When Ge1 Sc1 Ta6 (Pmmn) is calculated with DFT (r2SCAN), the calculated density is 13.59 g/cm³, the formation energy with respect to competing phases is 44 meV per atom, the cohesion energy is 7.17 eV atom⁻¹ and the DOS at the Fermi level is 1.02 per eV per atom.
We ran DFT (r2SCAN) on C1 Ru4 (P2/m) and found that its calculated density is 11.03 g/cm³, its formation energy with respect to competing phases is 80 meV per atom, its cohesion energy is 6.48 eV atom⁻¹ and its DOS at the Fermi level is 0.63 per eV per atom.
When ScAlZrSe5 (C2/m) is calculated with r2SCAN+rVV10, the calculated density is 4.60 g/cm³, the formation energy with respect to competing phases is 40 meV per atom and the cohesion energy is 4.91 eV atom⁻¹.
We ran DFT (r2SCAN) on Ir1 Mn1 Ni1 Sc1 Y1 (I4/mmm) and found that its calculated density is 7.76 g/cm³, its formation energy with respect to competing phases is 148 meV per atom, its cohesion energy is 5.11 eV atom⁻¹ and its DOS at the Fermi level is 0.47 per eV per atom.